Task: estimate the DFT-HSE06 result for Sc2S3 (Fddd) (at 1.5 GPa).
Answer: longest Sc–X distance (X = first-shell neighbor) 2.589 angstrom and volumetric strain -2.342 %

Task: estimate the DFT-PBEsol result for Mg2ZrPbO6 (R3) (remark: doubtful).
Answer: hole conductivity effective mass (directional harmonic mean) 2.107 m₀